Simulation summary

* ScPb2TaO6 in Pmm2: HSEsol calculated bandgap 3.43 eV
* Si3C5 in P-43m, No. 215, -0.75% (001) biaxial strain: PBE+D3 lowest optical-branch frequency at the BZ center (negative for an imaginary mode) 387.0 1/cm
* TaNbP2 in Imm2: r2SCAN (remark: doubtful: it includes the strain energy of another functional's geometry) formation energy -1.07 eV/atom
* Mg3Cd5O8 in Pm, No. 6: LDA (remark: doubtful: the gap is so narrow that the bands may be inverted) reciprocal of the direction-averaged inverse hole effective mass 0.432 m_0
* Ga2AlAsSb2 in Imm2, No. 44: PET-MAD-S 1.6 (machine-learned potential) formation energy -0.31 eV/atom
* InNbO4 (indium niobate) in Cmmm, No. 65: PBEsol lattice parameter along the a axis 6.763 Å, lattice constant b 6.979 Å, c lattice constant 3.135 Å, mass density 6.099 g cm⁻³, average nearest-neighbor distance 2.001 Å, minimum first-shell distance around Nb 1.953 Å
* ZnWO4 in F-43m: MS2 calculated smallest direct gap 5.289 eV
* Ti2TaMoSe8 in Pmm2, +2.4% biaxial strain in the (010) plane: rev-vdW-DF2 maximum distance from Se to its first-shell neighbors 2.620 Å, strain component in the direction normal to (010) -1.238 %